Simulation summary

Crystal, Symmetry, Functional, Calculated E_gap [eV], experiment
As2Se2S, "C2/m, no. 12", rev-vdW-DF2, 0.57, "As2Se2S (amorphous): optical gap 1.62 eV (298 K, glass; edge at 15% transmission, 0.178 cm thick (absorption about 8 cm-1), optical transmission)"
Al3PSe3, Pc, DD-RSH-CAM with spin-orbit coupling, 2.74, -